DFT results

According to LAK, BaAu (R-3m) (same cell size and shape as BaIr) (remark: doubtful) has an average DOS within approximately ±0.2 eV of the Fermi level of 0.527 states/eV per atom and an average electron speed at the Fermi level of 2.985 10⁵ m/s.
At the HSE level, ScAu3Al2 (P4/mmm) shows an average DOS within approximately ±0.2 eV of the Fermi level of 0.277 states/eV per atom.